First-principles data

When Ca₃Si₂O₇ (tricalcium disilicate) in Ima2, orthorhombic is calculated with evGW0 from r2SCAN, the minimum direct band gap (evGW0) is 8.18 eV.